Computed values

[DFT-r2SCAN] Ni₉Y₂Mg [R3m, rhombohedral], +1.5% biaxial strain in the (10-10) plane (remark: doubtful): atomic volume = 13.8 A^3/atom
[DFT-r2SCAN] Sc5GaTe4 [I4/m], at 2 GPa: atomic volume = 24.2 A^3/atom